DFT results

With r2SCAN ΔSCF, we obtain for the barium-titanium pair (Ba_Hf–Ti_Hf) in monoclinic hafnium(IV) oxide (P2_1/c) (charge -2, atom: Ba with 8 O at 2.38 to 3.26 Å, part of the defect) (remark: such values missed their lab check, which had only other elements) a Ba 3d binding energy minus that of barium substituting for hafnium in charge state -2 of 0.40 eV, an initial-state term of ΔEB(Ba 3d) (reference: Ba on the Hf site, defect charge -2) of 0.41 eV and a core-hole screening contribution to the Ba 3d binding-energy shift with respect to substitutional Ba_Hf with charge -2 of -0.01 eV.